| Formula | Space group | Functional | Result |
|---|---|---|---|
| Y2Fe2Ir3B4 | Fmmm | r2SCAN | first-neighbor distance r(Ir–B) 2.11 angstrom; first-neighbor distance r(Fe–B) 2.15 angstrom; first-neighbor distance r(Y–Ir) 3.04 angstrom |
| PdCrIrO6 | P-31c | r2SCAN | atomic volume 10.2 Å³ per atom |